DFT results

C12H8CdN2O5 [P-1] by r2SCAN+rVV10 shifted to the HSE06 gap → RI at 589 nm (almost normal to the bc plane) 1.64, refractive index at 589 nm at 32° to the c axis 1.96, principal refractive index at 589 nm (47° from b) 2.14
Bi1 Br6 Ga1 Na2 [R3] by r2SCAN+rVV10 shifted to the HSE06 gap → ordinary refractive index at 589 nm 2.27, index of refraction for c-polarized light (589 nm) 2.28
TiTaV2O6 [P1] by r2SCAN+U shifted to the HSE06 gap → index of refraction at 589 nm along a principal axis tilted 55° from a 2.78, principal refractive index at 589 nm (33° from b) 2.96, refractive index at 589 nm at 39° to the c axis 2.97
F8 Gd2 Pb1 [C2/m] by r2SCAN shifted to the HSE06 gap → refractive index at 589 nm nearly normal to the ab plane 1.68, index of refraction at 589 nm along a principal axis tilted 10° from a 1.70, RI at 589 nm (along b) 1.71
Na3 Pa1 Pu3 Se8 [R-3m] by r2SCAN+rVV10 shifted to the HSE06 gap → ordinary refractive index at 589 nm 2.09, index of refraction for c-polarized light (589 nm) 2.31
Am2 O6 Ta1 Y1 [P2_1/c] by r2SCAN shifted to the HSE06 gap → n_a(589 nm) 3.28, RI at 589 nm (along b) 3.36, refractive index at 589 nm normal to the ab plane 3.35
In2 Se3 Te1 Zn1 [P1] by r2SCAN+rVV10 shifted to the HSE06 gap → refractive index at 589 nm at 41° to the c axis 3.05, index of refraction at 589 nm along a principal axis tilted 37° from a 3.07, principal refractive index at 589 nm (24° from b) 3.12
As2 Cs2 In2 O7 [Imm2] by r2SCAN shifted to the HSE06 gap → n_a(589 nm) 1.75, RI at 589 nm (along b) 1.72, index of refraction for c-polarized light (589 nm) 1.77